Relaxed structures from a DFT study of In on Al's site near the interface of amorphous Al2O3 on amorphous In3GaZn2O8

They can include metastable forms and reference structures, such as a clean host or a free molecule. Learned potentials proposed many of the starting structures, and made any amorphous part.

A periodic cell (Al51Ga10In31O158Zn20, charge -1, net moment 1 μB), relaxed in r2SCAN:
270
Lattice="11 0 0 0 11 0 0 0 26.1985" pbc="T T T"
O 7.541 9.482 0.234
O 0.331 10.068 0.197
In 8.216 3.531 0.416
O 5.527 7.166 0.615
In 2.545 3.739 0.653
Zn 3.603 0.333 0.778
Zn 6.966 0.253 0.822
O 9.216 5.194 0.998
Ga 5.718 5.276 1.05
O 5.963 3.189 1.15
In 3.449 7.452 1.105
In 9.394 9.106 1.084
O 1.297 7.73 1.153
O 3.842 5.218 1.411
In 0.088 6.013 1.438
Zn 0.035 2.402 1.639
O 9.165 2.242 1.704
O 3.266 9.666 1.729
O 3.282 2.031 1.904
Zn 1.33 9.72 1.959
O 1.024 3.968 2.268
O 5.849 0.115 2.409
O 9.439 7.489 2.405
O 0.851 0.773 2.564
O 8.847 10.532 2.551
O 6.519 5.628 2.746
Zn 8.452 5.731 2.719
In 5.319 2.117 2.801
O 3.922 7.254 3.159
Zn 4.124 5.193 3.421
Ga 10.306 0.074 3.535
Ga 2.332 1.525 3.463
Zn 8.863 2.733 3.533
O 0.562 6.495 3.613
O 0.233 9.425 3.623
In 4.277 9.444 3.568
O 7.156 1.97 3.931
O 9.436 4.51 4.012
Ga 10.189 7.723 4.119
In 7.256 10.695 4.136
O 4.706 3.531 4.208
O 6.156 8.912 4.181
O 3.567 0.375 4.254
In 0.641 4.417 4.33
Zn 2.304 7.112 4.3
O 10.05 1.52 4.595
In 6.41 6.88 4.582
O 2.641 5.279 4.817
O 1.778 2.567 4.876
O 8.537 7.123 5.007
O 2.951 8.711 5.21
Zn 1.177 9.471 5.364
O 8.88 10.162 5.519
In 6.327 2.87 5.632
O 6.847 4.988 5.684
O 10.853 8.08 5.894
Zn 4.308 0.49 6.04
O 6.349 0.479 5.971
In 8.953 4.997 6.067
In 3.174 3.885 6.173
O 0.101 4.813 6.33
O 5.135 6.918 6.269
In 9.156 1.04 6.457
Zn 1.215 1.549 6.496
O 4.529 2.36 6.611
O 8.158 2.95 6.745
In 8.881 8.416 6.833
O 1.275 10.625 6.849
Zn 0.383 6.552 7.081
In 3.872 8.262 7.125
Zn 5.861 5.48 7.324
O 10.665 1.827 7.547
O 4.289 10.31 7.618
O 2.132 2.838 7.701
O 9.365 6.439 7.652
O 1.774 7.751 7.88
O 7.141 8.738 7.935
In 6.412 10.759 8
O 4.179 4.696 8.081
Ga 0.945 9.473 8.214
O 8.341 0.541 8.354
In 3.996 2.533 8.696
O 10.178 9.184 8.789
O 5.938 1.698 8.926
In 7.775 2.765 8.85
O 6.844 4.811 8.909
In 0.401 3.031 9.019
O 4.334 8.038 9.239
Zn 8.652 5.592 9.254
O 9.493 3.845 9.63
Zn 2.301 7.483 9.816
In 6.534 8.144 9.852
O 1.788 9.672 9.855
In 3.927 10.127 9.885
O 3.198 1.099 10.001
In 9.265 0.039 10.132
In 4.847 5.173 10.056
O 6.057 10.18 10.207
Ga 10.178 8.058 10.331
O 10.794 1.405 10.431
O 1.799 3.712 10.393
O 8.511 7.232 10.36
O 0.543 6.902 10.627
Zn 1.43 0.446 10.672
O 4.636 3.225 10.733
Zn 5.984 1.639 10.944
O 7.97 1.653 10.851
O 3.209 6.273 11.063
O 6.015 6.5 11.136
Ga 2.987 2.711 11.539
O 9.885 9.507 11.532
In 9.396 2.88 11.726
In 1.425 5.291 11.841
O 3.728 9.489 12.001
Zn 7.895 6.422 12.074
O 2.093 1.258 12.331
O 8.001 4.505 12.256
In 4.474 7.443 12.306
O 10.813 4.083 12.511
O 5.249 1.133 12.653
O 6.251 8.495 12.726
Zn 5.561 10.271 12.741
O 2.854 4.037 12.829
O 10.06 1.426 13.331
Ga 9.931 8.925 13.3
O 8.721 7.518 13.501
Ga 0.868 1.435 13.644
In 2.472 9.473 13.653
O 0.638 8.366 13.752
O 3.401 7.541 14.033
O 1.001 5.642 14.123
Ga 5.793 1.887 14.214
Al 0.011 4.228 14.233
In 7.526 4.184 14.197
O 5.472 3.715 14.294
O 7.622 2.125 14.393
Zn 3.694 4.414 14.418
In 7.128 8.443 14.611
O 1.32 10.937 14.607
O 6.319 10.396 14.7
O 0.975 2.871 14.783
O 9.406 9.884 14.829
Al 0.778 7.101 14.987
In 9.169 1.016 15.218
O 9.544 4.499 15.229
O 7.277 5.861 15.444
O 3.078 9.401 15.748
O 4.027 5.775 15.915
O 10.234 7.273 15.899
Al 3.636 7.654 15.875
O 5.213 1.504 15.987
O 5.584 7.708 15.999
Al 8.968 6.038 16.055
Al 6.159 0.026 16.314
O 3.001 3.538 16.323
O 1.923 6.932 16.289
Al 9.766 8.967 16.337
Al 1.83 10.528 16.293
Al 5.729 5.889 16.45
Al 1.236 2.645 16.554
O 10.395 2.059 16.71
Al 2.369 5.221 16.719
O 8.089 8.425 16.664
O 7.846 0.355 16.821
O 2.078 1.146 16.899
Al 4.547 2.867 16.951
O 0.279 9.746 16.961
O 0.651 4.339 17.059
O 5.734 4.195 17.221
Al 9.774 3.624 17.33
O 5.501 9.851 17.449
Al 6.529 8.286 17.529
O 8.874 5.208 17.622
O 8.029 2.907 17.782
O 3.847 7.762 17.905
O 6.576 6.426 18.021
Al 7.247 4.469 18.138
O 2.58 10.271 18.249
Al 7.909 1.254 18.337
Al 4.073 9.416 18.369
O 4.198 2.076 18.476
O 2.538 5.322 18.475
Al 2.544 1.158 18.725
Al 0.818 9.649 18.698
O 1.42 2.597 18.797
Al 2.679 6.986 18.968
Al 1.079 4.399 19.081
O 6.461 0.655 19.177
O 10.185 3.522 19.158
O 1.302 8.031 19.19
O 6.818 8.578 19.282
O 10.123 9.126 19.289
O 9.304 0.922 19.378
Al 10.864 1.884 19.524
O 0.021 5.792 19.451
O 0.762 0.239 19.569
Al 7.184 6.845 19.727
O 7.466 4.757 19.893
Al 9.41 5.064 19.929
Al 10.632 7.471 19.924
Al 5.061 1.591 19.98
O 8.896 6.836 20.056
O 4.508 9.398 20.16
Al 6.353 10.042 20.298
Al 9.447 10.393 20.275
O 3.328 0.925 20.415
O 3.397 6.82 20.57
O 1.801 4.344 20.908
O 5.899 6.429 20.897
O 5.888 2.871 20.985
O 7.941 10.258 21.087
O 0.406 1.94 21.272
Al 6.107 4.67 21.33
Al 4.793 7.806 21.317
O 5.54 0.405 21.391
Al 0.921 0.227 21.473
O 2.046 9.858 21.549
Al 3.763 10.523 21.491
O 9.812 4.659 21.618
O 0.113 7.464 21.638
Al 2.908 5.527 21.652
O 10.38 10.437 21.75
O 6.134 8.822 21.989
Al 1.333 3.127 22.096
O 4.326 4.602 22.209
Al 6.483 1.707 22.317
Al 1.666 8.186 22.398
Al 0.071 5.782 22.522
O 3.584 8.304 22.599
O 8.144 2.314 22.694
Al 7.518 9.608 22.67
O 7.15 4.878 22.836
O 1.847 6.329 22.813
O 2.728 2.441 23.007
Al 8.794 4.129 22.976
O 0.595 4.07 23.343
O 3.948 10.941 23.3
O 0.988 0.45 23.435
Al 10.408 10.017 23.443
Al 4.109 3.425 23.518
O 8.937 8.919 23.478
O 6.985 0.106 23.572
O 5.554 2.414 23.69
O 9.757 5.901 23.754
Al 2.621 0.888 23.889
O 0.709 8.833 23.864
O 4.949 6.44 24.076
Al 6.499 5.773 24.241
Al 4.093 7.911 24.224
Al 8.53 1.545 24.272
Al 9.189 7.392 24.421
Al 5.375 10.806 24.359
O 9.801 0.341 24.573
O 9.309 3.372 24.604
O 7.496 7.128 24.844
O 5.331 9.104 24.829
Al 0.038 3.853 24.98
O 3.968 3.395 25.298
O 2.763 8.04 25.348
Al 0.506 0.61 25.37
O 2.324 0.627 25.563
Al 5.647 2.588 25.596
O 6.546 4.613 25.575
Al 0.971 8.409 25.627
O 7.43 1.796 25.653
O 5.154 0.773 25.828
O 10.217 7.776 25.789
Al 6.5 8.225 25.84
O 0.425 2.333 25.866
O 0.99 4.96 25.97

A periodic cell (Al51Ga10In31O158Zn20), relaxed in r2SCAN:
270
Lattice="11 0 0 0 11 0 0 0 26.1985" pbc="T T T"
O 7.542 9.476 0.245
O 0.335 10.067 0.215
In 8.247 3.524 0.396
In 2.553 3.728 0.638
O 5.549 7.163 0.643
Zn 6.947 0.241 0.812
Zn 3.615 0.32 0.767
O 9.225 5.184 1.022
Ga 5.729 5.267 1.05
In 3.466 7.439 1.103
In 9.397 9.107 1.076
O 5.973 3.186 1.155
O 1.312 7.727 1.171
O 3.851 5.203 1.417
In 0.089 6.021 1.419
Zn 0.045 2.413 1.626
O 9.178 2.236 1.711
O 3.269 9.661 1.736
O 3.289 2.018 1.912
Zn 1.334 9.714 1.961
O 1.039 3.965 2.276
O 5.846 0.099 2.427
O 9.424 7.494 2.408
O 0.851 0.78 2.569
O 8.841 10.519 2.57
Zn 8.452 5.724 2.725
In 5.327 2.111 2.791
O 6.518 5.611 2.763
O 3.929 7.237 3.166
Zn 4.102 5.159 3.418
Ga 10.312 0.088 3.513
Ga 2.333 1.524 3.468
Zn 8.855 2.715 3.534
O 0.538 6.489 3.619
O 0.224 9.428 3.625
In 4.273 9.434 3.564
O 7.149 1.954 3.942
O 9.424 4.49 4.021
Ga 10.167 7.724 4.118
In 7.252 10.682 4.145
O 4.686 3.499 4.22
O 6.133 8.908 4.231
O 3.535 0.345 4.27
In 0.624 4.409 4.324
Zn 2.286 7.092 4.261
O 10.026 1.493 4.619
In 6.389 6.86 4.566
O 2.627 5.264 4.822
O 1.757 2.549 4.889
O 8.512 7.106 5.006
O 2.918 8.681 5.198
Zn 1.157 9.466 5.356
In 6.306 2.839 5.642
O 8.831 10.143 5.565
O 6.833 4.954 5.683
O 10.819 8.079 5.899
Zn 4.295 0.465 6.036
O 6.34 0.486 5.993
In 8.93 4.974 6.067
In 3.148 3.854 6.169
O 5.111 6.857 6.241
O 0.075 4.797 6.327
In 9.134 1.018 6.482
Zn 1.174 1.546 6.518
O 4.501 2.331 6.625
O 8.132 2.928 6.768
In 8.842 8.391 6.839
O 1.228 10.612 6.848
Zn 0.344 6.536 7.066
In 3.832 8.188 7.079
Zn 5.846 5.438 7.318
O 10.63 1.821 7.582
O 4.291 10.234 7.571
O 2.095 2.844 7.715
O 9.323 6.415 7.654
O 1.724 7.721 7.878
O 7.099 8.73 7.932
In 6.385 10.754 8.017
O 4.156 4.669 8.073
Ga 0.868 9.44 8.189
O 8.31 0.524 8.389
In 3.964 2.504 8.703
O 10.112 9.159 8.784
In 7.76 2.767 8.87
O 6.807 4.816 8.926
O 5.921 1.693 8.971
In 0.375 3.044 9.046
O 4.304 7.93 9.161
Zn 8.63 5.588 9.281
O 9.463 3.847 9.655
Zn 2.197 7.463 9.832
In 6.478 8.055 9.799
O 1.698 9.631 9.831
In 3.826 10.021 9.762
O 3.181 0.99 9.873
In 4.74 5.207 10.038
In 9.277 0.077 10.149
O 5.956 10.073 10.216
O 10.809 1.414 10.441
O 1.741 3.814 10.408
O 8.452 7.233 10.372
Ga 10.105 8.088 10.37
Zn 1.458 0.458 10.65
O 4.545 3.241 10.746
O 0.451 6.916 10.68
O 7.949 1.677 10.875
Zn 5.959 1.789 10.991
O 3.127 6.283 11.066
O 5.961 6.484 11.143
O 9.864 9.562 11.536
Ga 2.887 2.865 11.582
In 9.371 2.884 11.798
O 3.594 9.38 11.902
In 1.315 5.371 11.958
Zn 7.877 6.432 12.132
Zn 5.435 10.212 12.244
O 2.12 1.337 12.276
O 8.067 4.54 12.343
In 4.436 7.35 12.368
O 5.287 1.061 12.64
O 10.876 3.962 12.586
O 6.112 8.544 12.781
O 2.83 4.159 12.876
O 10.092 1.381 13.335
Ga 9.895 9.04 13.348
O 8.631 7.694 13.438
Ga 0.91 1.434 13.623
In 2.426 9.368 13.653
O 0.537 8.364 13.853
O 3.32 7.476 14.04
O 0.756 5.672 14.2
Ga 6.053 1.248 14.262
O 7.625 2.13 14.295
Al 10.988 4.123 14.338
In 7.653 4.219 14.328
O 5.603 4.654 14.431
Zn 3.704 4.386 14.464
In 7.072 8.533 14.602
O 1.383 10.928 14.551
O 1.056 2.81 14.819
O 9.352 9.996 14.871
O 6.361 10.507 14.908
Al 0.58 7.106 15.137
In 9.262 1.198 15.288
O 9.536 3.938 15.332
O 7.498 5.978 15.511
O 3.081 9.378 15.74
Al 5.702 5.711 15.914
Al 3.572 7.633 15.903
O 5.575 7.641 15.927
O 5.369 1.593 16.021
O 3.908 5.828 15.984
O 10.115 7.406 16.112
O 3.07 3.552 16.309
O 1.835 6.97 16.342
Al 1.873 10.552 16.257
Al 9.734 9.154 16.401
Al 6.244 0.102 16.59
Al 1.32 2.631 16.605
Al 2.346 5.242 16.732
Al 8.584 6.651 16.724
O 8.03 8.473 16.751
O 7.983 0.389 16.9
O 2.223 1.148 16.855
O 10.515 1.994 16.884
O 0.304 9.855 16.95
Al 4.622 2.936 16.958
O 0.701 4.347 16.996
Al 9.832 3.685 17.209
O 5.779 4.296 17.163
Al 6.366 8.211 17.546
O 5.462 9.826 17.474
O 9.001 5.247 17.728
O 8.06 2.978 17.758
O 3.901 7.764 17.935
O 6.899 6.491 17.99
Al 7.278 4.558 18.105
O 2.596 10.299 18.259
Al 7.986 1.354 18.382
Al 4.051 9.417 18.426
O 4.269 2.136 18.468
O 2.547 5.321 18.486
Al 2.636 1.187 18.687
O 1.498 2.603 18.738
Al 0.842 9.684 18.674
Al 2.691 6.983 18.971
O 6.477 0.68 19.087
O 10.281 3.556 19.126
Al 1.1 4.402 19.102
O 1.345 8.08 19.197
O 10.134 9.152 19.24
O 6.747 8.571 19.294
Al 10.91 1.899 19.45
O 9.319 0.987 19.453
O 0.09 5.833 19.474
O 0.754 0.24 19.569
Al 7.239 6.881 19.766
O 7.478 4.788 19.889
Al 9.455 5.086 19.854
Al 10.68 7.508 19.926
Al 5.112 1.625 19.965
O 8.95 6.878 20.052
O 4.505 9.419 20.195
Al 6.365 10.041 20.297
Al 9.483 10.418 20.262
O 3.387 0.951 20.379
O 3.419 6.829 20.572
O 1.841 4.337 20.904
O 5.925 6.452 20.903
O 5.928 2.89 20.983
O 7.965 10.232 21.055
O 0.45 1.956 21.23
Al 6.149 4.69 21.315
Al 4.806 7.821 21.324
O 5.599 0.431 21.359
Al 0.922 0.246 21.455
Al 3.784 10.568 21.48
O 9.824 4.691 21.581
Al 2.931 5.531 21.649
O 0.135 7.514 21.644
O 2.076 9.904 21.574
O 10.393 10.44 21.752
O 6.142 8.843 22.011
Al 1.357 3.129 22.086
O 4.354 4.615 22.216
Al 6.514 1.733 22.311
Al 1.69 8.202 22.403
Al 0.08 5.799 22.487
O 3.592 8.292 22.615
O 8.176 2.32 22.692
Al 7.551 9.614 22.656
O 7.178 4.882 22.837
O 1.851 6.329 22.798
O 2.749 2.441 23.007
Al 8.831 4.139 22.953
O 0.598 4.065 23.325
O 3.986 10.963 23.285
O 0.987 0.472 23.444
Al 10.43 10.023 23.442
Al 4.13 3.428 23.512
O 8.959 8.922 23.483
O 7.019 0.112 23.57
O 5.58 2.42 23.692
O 9.782 5.905 23.742
Al 2.634 0.883 23.878
O 0.734 8.848 23.88
O 4.973 6.439 24.122
Al 6.525 5.766 24.243
Al 4.106 7.906 24.233
Al 8.537 1.531 24.265
Al 5.403 10.804 24.349
Al 9.211 7.391 24.416
O 9.812 0.336 24.588
O 9.328 3.378 24.607
O 5.338 9.106 24.843
O 7.52 7.121 24.855
Al 0.058 3.853 24.962
O 3.985 3.389 25.299
Al 0.521 0.61 25.363
O 2.776 8.031 25.364
O 2.341 0.604 25.556
Al 5.666 2.588 25.592
O 6.568 4.608 25.586
Al 0.987 8.409 25.633
O 7.445 1.793 25.657
O 5.176 0.766 25.831
O 10.235 7.763 25.799
Al 6.509 8.213 25.838
O 0.461 2.338 25.868
O 1 4.957 25.971

A periodic cell (Al51Ga10In31O158Zn20), relaxed in r2SCAN:
270
Lattice="11 0 0 0 11 0 0 0 26.1985" pbc="T T T"
O 7.538 9.477 0.248
O 0.317 10.068 0.207
In 8.215 3.52 0.415
O 5.522 7.164 0.624
In 2.538 3.737 0.667
Zn 6.964 0.247 0.832
Zn 3.593 0.33 0.785
O 9.221 5.179 1.001
Ga 5.716 5.274 1.057
In 3.445 7.449 1.105
In 9.391 9.104 1.095
O 5.965 3.189 1.166
O 1.299 7.731 1.157
O 3.84 5.215 1.419
In 0.085 6.019 1.44
O 9.16 2.229 1.702
Zn 0.031 2.386 1.653
O 3.267 9.665 1.736
O 3.288 2.03 1.909
Zn 1.331 9.725 1.956
O 1.024 3.95 2.276
O 5.852 0.105 2.422
O 9.447 7.476 2.404
O 0.856 0.758 2.575
O 8.85 10.529 2.557
Zn 8.456 5.719 2.718
In 5.318 2.109 2.811
O 6.524 5.635 2.752
O 3.937 7.253 3.155
Zn 4.134 5.197 3.423
Ga 2.337 1.518 3.46
Zn 8.869 2.738 3.526
Ga 10.305 0.057 3.557
O 0.578 6.488 3.607
O 0.238 9.412 3.615
In 4.298 9.447 3.555
O 7.163 1.972 3.921
O 9.448 4.51 4.012
Ga 10.202 7.711 4.113
In 7.269 10.692 4.134
O 3.594 0.385 4.246
O 4.72 3.538 4.212
O 6.167 8.911 4.194
In 0.658 4.412 4.329
Zn 2.32 7.11 4.291
O 10.065 1.531 4.581
In 6.431 6.882 4.584
O 2.656 5.28 4.822
O 1.796 2.566 4.866
O 8.553 7.128 5.003
O 2.972 8.716 5.187
Zn 1.195 9.46 5.344
O 8.924 10.168 5.486
In 6.351 2.877 5.624
O 6.872 4.991 5.679
O 10.877 8.07 5.879
Zn 4.332 0.499 6.031
O 6.379 0.478 5.957
In 8.976 4.996 6.068
In 3.202 3.875 6.162
O 5.132 6.895 6.247
O 0.123 4.808 6.324
In 9.181 1.044 6.44
Zn 1.237 1.542 6.479
O 4.566 2.363 6.606
O 8.179 2.948 6.729
In 8.922 8.418 6.825
O 1.306 10.623 6.817
Zn 0.413 6.547 7.073
In 3.905 8.273 7.096
Zn 5.872 5.471 7.314
O 10.689 1.827 7.527
O 9.395 6.433 7.636
O 4.315 10.313 7.591
O 2.164 2.816 7.671
O 1.819 7.751 7.831
O 7.156 8.715 7.88
In 6.438 10.746 7.976
O 4.206 4.689 8.085
Ga 0.992 9.467 8.181
O 8.369 0.518 8.317
In 4.015 2.535 8.696
O 10.221 9.175 8.723
In 7.791 2.758 8.832
O 5.962 1.686 8.904
O 6.877 4.8 8.88
In 0.436 3.014 9.011
Zn 8.689 5.577 9.244
O 4.365 8.052 9.198
O 9.519 3.827 9.583
Zn 2.365 7.503 9.777
In 6.569 8.126 9.808
O 1.841 9.657 9.817
In 3.989 10.122 9.891
O 3.244 1.082 9.994
In 9.316 0.053 10.083
In 4.899 5.137 10.066
O 6.126 10.161 10.144
O 1.916 3.698 10.299
O 8.547 7.242 10.299
Ga 10.215 8.06 10.281
O 10.855 1.39 10.386
O 0.584 6.893 10.513
Zn 1.471 0.417 10.647
O 4.684 3.193 10.738
O 8.004 1.636 10.802
Zn 6.015 1.582 10.925
O 3.27 6.288 11.034
O 6.048 6.507 11.078
O 9.941 9.539 11.441
Ga 3.018 2.683 11.524
In 9.372 2.891 11.714
In 1.492 5.297 11.72
Zn 7.951 6.437 12.041
O 3.812 9.505 11.98
O 8.034 4.51 12.188
O 2.116 1.223 12.318
O 10.948 3.987 12.327
In 4.512 7.448 12.313
O 5.351 1.069 12.65
O 6.302 8.412 12.743
O 2.852 4.017 12.795
Zn 5.691 10.213 12.845
Ga 9.982 8.992 13.233
O 10.039 1.391 13.274
O 8.835 7.57 13.362
Ga 0.848 1.43 13.599
O 0.717 8.465 13.626
In 2.551 9.599 13.626
O 1.046 5.706 13.941
Al 0.105 4.242 14.03
O 3.391 7.624 14.017
Ga 5.824 1.962 14.166
O 5.484 3.747 14.171
In 7.588 4.309 14.184
Zn 3.74 4.467 14.343
O 7.644 2.22 14.422
In 7.211 8.178 14.635
O 1.334 10.981 14.607
O 0.955 2.874 14.722
O 6.446 10.267 14.692
Al 0.927 7.185 14.813
O 9.512 9.881 14.809
O 9.624 4.586 14.901
O 7.003 6.002 15.122
In 9.108 0.964 15.152
O 3.106 9.49 15.747
O 4.006 5.797 15.839
O 5.183 1.489 15.913
O 10.402 7.232 15.878
Al 3.658 7.731 15.861
O 5.54 7.762 16.068
O 1.967 7.007 16.211
Al 6.141 10.992 16.231
O 2.936 3.563 16.346
Al 10.059 5.553 16.305
Al 5.718 5.921 16.335
Al 9.807 8.897 16.292
Al 1.805 10.571 16.298
Al 1.141 2.751 16.501
O 10.297 2.138 16.692
Al 2.394 5.295 16.654
O 8.119 8.524 16.674
O 7.793 0.395 16.805
O 0.601 4.616 16.755
O 1.927 1.208 16.932
Al 4.505 2.855 16.906
O 0.279 9.741 16.971
O 5.684 4.214 17.123
O 5.507 9.887 17.447
O 8.863 4.949 17.462
Al 6.566 8.32 17.508
Al 9.38 3.251 17.636
O 3.827 7.8 17.922
O 7.72 2.797 17.998
O 6.628 6.384 17.97
Al 7.136 4.524 18.108
O 2.569 10.309 18.246
Al 7.769 1.104 18.401
O 2.518 5.359 18.44
Al 4.076 9.458 18.352
O 4.156 2.078 18.458
Al 2.474 1.194 18.713
Al 0.809 9.647 18.697
O 1.313 2.709 18.78
Al 2.696 7.015 18.975
O 6.356 0.55 19.245
Al 1.218 4.447 19.247
O 1.278 8 19.172
O 9.977 3.407 19.29
O 6.789 8.551 19.286
O 10.14 9.105 19.334
O 9.261 0.854 19.356
O 10.985 5.699 19.427
O 0.762 0.275 19.567
Al 10.819 1.865 19.593
Al 7.172 6.822 19.7
O 7.437 4.784 19.88
Al 10.633 7.433 19.916
Al 5.005 1.584 19.988
Al 9.368 5.015 19.999
O 8.901 6.8 20.011
O 4.476 9.401 20.174
Al 6.308 9.998 20.344
Al 9.417 10.349 20.295
O 3.277 0.953 20.425
O 3.373 6.805 20.589
O 5.879 6.43 20.889
O 5.86 2.871 20.979
O 1.848 4.347 20.973
O 7.912 10.239 21.108
O 0.416 1.948 21.302
Al 6.09 4.673 21.335
Al 4.774 7.809 21.313
O 5.486 0.411 21.445
Al 0.916 0.225 21.49
O 2.027 9.849 21.549
Al 3.738 10.539 21.501
O 0.124 7.413 21.627
O 9.802 4.66 21.674
Al 2.929 5.557 21.738
O 10.365 10.452 21.758
O 6.111 8.821 21.999
Al 1.343 3.116 22.152
O 4.332 4.601 22.25
Al 6.45 1.716 22.314
Al 1.656 8.181 22.411
Al 0.065 5.779 22.584
O 3.567 8.288 22.604
O 8.119 2.302 22.699
Al 7.501 9.594 22.695
O 7.138 4.875 22.841
O 1.839 6.333 22.874
O 2.733 2.431 23.041
Al 8.764 4.095 23.001
O 3.917 10.914 23.329
O 0.977 0.447 23.447
O 0.6 4.072 23.375
O 8.931 8.908 23.483
Al 10.395 10.016 23.451
O 6.99 0.098 23.601
Al 4.111 3.417 23.551
O 5.549 2.402 23.711
O 9.766 5.901 23.809
Al 2.608 0.876 23.919
O 0.691 8.825 23.865
O 4.938 6.443 24.09
Al 4.087 7.919 24.231
Al 8.479 1.494 24.271
Al 6.488 5.772 24.251
Al 9.181 7.393 24.447
Al 5.362 10.808 24.368
O 9.785 0.33 24.582
O 9.291 3.361 24.613
O 5.333 9.103 24.832
O 7.485 7.127 24.853
Al 0.013 3.86 25.005
O 3.967 3.391 25.325
Al 0.482 0.614 25.386
O 2.759 8.06 25.355
O 2.299 0.63 25.59
Al 5.64 2.579 25.62
O 6.542 4.611 25.585
Al 0.966 8.412 25.633
O 7.415 1.783 25.671
O 5.141 0.768 25.841
O 10.212 7.78 25.808
O 0.407 2.336 25.88
Al 6.494 8.224 25.851
O 0.987 4.96 25.986
